Calculated properties

aqueous cleavage of the Si-Si bond of SiH2(OH)-SiH2BH3⁻ (a cluster model of boron-doped silicon) by water, extra explicit H2O: 3, medium: pure water, path: associative, not the lowest found | DLPNO-CCSD(T)/CBS//B3LYP-D4 plus ωB97M-V/SMD solvation (remark: this method missed its lab check) | Gibbs energy barrier at 25 °C (largest rise from the reactants or any minimum reached first) 187.3 kJ/mol
hydroxylated (1̄11) surface of monoclinic HfO₂ with 2.3 terminal and 2.3 bridging OH groups per nm², C atom (bonded to 2 H, C and Ga, and to Hf of the surface) of intact adsorbed GaEt3, adsorbed at an areal density of 0.76/nm² | HSE06 ΔSCF on r²SCAN+rVV10 geometries (remark: not checked against measurements) | core-level C 1s binding-energy shift (relative to C bonded to 2 H, C and Ga in gaseous GaEt3) -1.19 eV
amorphous mixed oxide of indium, gallium and zinc in the atomic proportions 2:1:3, O atom (bonded to 2 In and 1 Ga at 1.82 to 2.29 Å), defect-free quenched configuration #2 | r²SCAN (remark: such values missed their lab check; a learned potential made the glass) | quadrupole coupling C_Q of ¹⁷O 5.00 MHz | field-gradient asymmetry η 0.25
gas-phase electron-impact dissociative ionization e + TaOF₂ → TaOF⁺ + F + 2e | PBE0-D3(BJ)//ωB97X-D3(BJ) (remark: not checked against measurements) | thermochemical threshold energy at 0 K 14.75 eV
gas-phase reaction AlH3(NMe3) + NH3 → AlH2(NH2)(NMe3) + H2 | r²SCAN-D4//PBE0-D3(BJ) (remark: not checked against measurements) | reaction enthalpy at 298 K -70.1 kJ/mol
hexagonal NbN (P6̄m2, no. 187), ruthenium impurity atoms dissolved, Δμi ≤ 0 and vacancy E_f ≥ 0 as the only bounds on the rich limits, no limits from other compounds | r²SCAN (remark: this method missed its lab check; may not be converged with the cell's size; this route is in doubt) | equilibrium activation energy of diffusion by N vacancies, from its most stable site (Nb-rich) 7.17 eV | equilibrium activation energy of diffusion by N vacancies, from its most stable site (N-rich) 15.14 eV
amorphous indium-zinc oxide (1:1 In:Zn), In atom (with a share of the trapped electrons; neighbours O at 2.12, 2.13, 2.17, 2.23 and 2.28 Å; nearest metal Zn at 2.82 Å; 2.1 Å from the defect) at an O vacancy (charge 0; the missing O was bonded to 3 In and 1 Zn; nearest metals Zn at 1.9 Å, In at 2.1 Å, In at 2.2 Å, In at 2.7 Å and Zn at 3.3 Å) | r²SCAN (remark: such values missed their lab check, which had only other elements; a learned potential made the glass; the structure isn't a minimum in HSE06; it may ionize in a larger cell) | quadrupole coupling C_Q of ¹¹⁵In 109 MHz | field-gradient asymmetry η 0.45
MoF₅(g) + 5/2 HCHO(g) → Mo(s) + 5/2 CO(g) + 5 HF(g) | r²SCAN+rVV10//rev-vdW-DF2 (remark: this method missed its lab check, putting depositions too far uphill) | electronic reaction energy 2.00 eV | reaction free energy with each gas at 1 bar (200 °C) -0.55 eV | reaction free energy with each gas at 1 bar (300 °C) -1.05 eV | reaction free energy with each gas at 1 bar (400 °C) -1.56 eV
Ge(100) 2×1 with both atoms of every dimer bearing one Cl, etch step (*Ge)GeCl3 → *GeCl + GeCl2(g) (GeCl2 leaving; once the site has reacted with 2 HCl), cell area 1.28 nm² | HSE06-D3(BJ)//r²SCAN+rVV10 with a CCSD(T) cluster correction (remark: r2SCAN+rVV10 missed its lab check on desorption; includes the strain of a crowded layer) | reaction energy (to the separated products) 0.66 eV | desorption energy of the gaseous product 0.51 eV
wurtzite GaN, Ir dopant on a Ga site (IrGa), net spin moment: 1 μB for charge +1, 2 μB for charge 0 | HSE06 + one-dimensional multiphonon theory (remark: from an extrapolated curve; other routes probably dominate; such values missed their lab check badly, and real capture can be far faster) | direct multiphonon capture cross-section at 150 K (hole capture at charge 0) 1.1e-21 cm² | direct multiphonon capture cross-section at 450 K (hole capture at charge 0) 3.3e-20 cm² | direct multiphonon capture coefficient at 300 K (hole capture at charge 0) 5.1e-14 cm³/s | activation energy of the capture cross-section near 300 K (hole capture at charge 0) 0.10 eV
N dangling bond (backed by two Si) near the interface of Si₃N₄ on Si(001), 0.1 angstroms inside the Si₃N₄ (amorphous) from interface 2 | HISS (remark: one site in one model; the glass itself may hold the carrier; the same calculation in HSE06 missed its lab check) | transition level above valence band of Si (0/-1) 0.11 eV
bare tungsten(110), reaction [C5H7O2]* + MoCl5 → Cl* + [C5H7O2]MoCl4* at a full inhibitor layer of acetylacetone (enol) (bound by Hacac → C5H7O2* + ½ H2; 2.7 per nm²), supercell area of 1.48 nm² | rev-vdW-DF2//r²SCAN+rVV10 (remark: not checked against measurements; a lower path may exist; the top may be a constrained point on the way into the layer) | transition-state energy (relative to the separated reactants) -0.40 eV
isolated neutral Ga–Hf atom pair, lowest-energy electronic state found | scalar-relativistic r²SCAN | highest occupied orbital energy (2.4 Å apart) -4.13 eV
transition state of the gas-phase addition Ta((CH3)3CN)(N(CH3)2)3 + NH3 → Ta((CH3)3CNH)(N(CH3)2)3(NH2), singlet reaction channel | ωB97X-D3(BJ) | magnitude of the imaginary frequency 1589 cm-1 | Ta-H distance (additional bond between the two reactants) 2.16 Å | Ta-H Mayer bond order (additional bond between the two reactants) 0.15 | total Hirshfeld charge on the first reactant's atoms 0.08 e
AlCl₃ adsorbed on a bare RuAl(110) slab, non-dissociative adsorption, θ = 1.00 nm⁻² | r²SCAN+rVV10 (remark: at best metastable, as a reacted form is lower in r2SCAN+rVV10) | shortest bond from adsorbate Al to surface Al 2.67 Å | shortest bond from adsorbate Cl to surface Ru 2.60 Å | shortest bond from adsorbate Al to surface Ru 2.60 Å | largest change in Al-Cl bond length on adsorption 0.119 Å
the gas-phase dissociative ionization e⁻ + PH(OH) → P(OH)⁺ + H + 2 e⁻ | r²SCAN-D4//ωB97X-D3(BJ) (remark: not checked against measurements) | thermochemical threshold energy at 0 K 11.65 eV
gas-phase reaction Ru(C2H5)Cp(CO) + Si(OOH)(OSiH3)3 → RuH(OOSi(OSiH3)3)(C2H5)Cp(CO), second reactant: a molecular model of a hydroperoxide; surface modeled: silica | r²SCAN-D4//ωB97X-D3(BJ) (remark: not checked against measurements; a species has a lower, rearranged form) | reaction enthalpy at 298 K -25.9 kJ/mol
orthorhombic ZrAl (Cmcm, no. 63), Al randomly substituted for Zr, defect-to-lattice-site ratio 6.2:100, corresponding to 12% of the zirconium positions | GGA-PBEsol | root-mean-square displacement of the atoms from their lattice sites 0.16 Å | largest principal strain against the perfect crystal at equal volume (in any cell, uncertain by up to 2 points) 2.3 %
AlCp adsorbed on Al/Sc-terminated Al3Sc(111) | r²SCAN+rVV10//rev-vdW-DF2 (remark: the same calculation in rev-vdW-DF2 missed its lab check) | formation energy (against AlCp(g)) -2.11 eV | formation energy (against Al(s), CH4(g) and H2(g)) 5.63 eV
CH₃OH* + Cl* → CH₃O* + HCl* on Ru(0001) | r²SCAN+rVV10//rev-vdW-DF2 (remark: the same calculation in rev-vdW-DF2 missed its lab check; only an estimate, as no saddle converged) | activation barrier from the separately adsorbed reactants 1.51 eV
clean (111) surface of aluminum, surface Al atom (bonded to 6 Al, and to N of the adsorbate; 0.7 Å above the adsorbate-free surface's top heavy atom) beside intact adsorbed SiMe3(NMe2), adsorbed at an areal density of 0.91/nm² | r²SCAN+rVV10 | shortest bond length Al-Al 2.87 Å | longest bond length Al-Al 2.92 Å | bond length Al-N (to the adsorbate) 2.22 Å
β-Si₃N₄(0001) surface with 6.0 NH₂/nm² and 6.0 NH/nm², reaction N-H* + Zr(NMe2)4 → N-Zr(NMe2)3* + HNMe2 (first ligand exchange), surface supercell of 1.50 nm² | rev-vdW-DF2//r²SCAN+rVV10 (remark: r2SCAN+rVV10 missed its lab check on barriers) | activation barrier (from the adsorbed state) 0.74 eV | transition-state energy (relative to the separated reactants) -0.04 eV | reverse barrier (from the adsorbed products) 0.48 eV | overall barrier (largest rise from any state to a later one, desorption included) 0.74 eV
gaseous AsH(OSiMe3), name: hydrido(trimethylsiloxo)arsenic | ωB97M-V//ωB97X-D3(BJ) (remark: not checked against measurements) | adiabatic ionization energy 7.61 eV
interstitial N at the coincidence interface of C54 TiSi2(001) with Ti-terminated TiN(111), most stable interstitial site, one solute atom per 1.38 nm², matched at 7:19 surface cells, rotated by 4.2°, TiN strained by -3.1% and -3.6%, with a the shortest axis and c the longest | r²SCAN (remark: not checked against measurements; an idealized interface, with no sites tried inside the TiN; may not be fully relaxed; the host has moments that may be an artifact; the interface was relaxed in a higher electronic state) | segregation energy from an interstitial site in bulk TiSi2 (negative if bound) -2.36 eV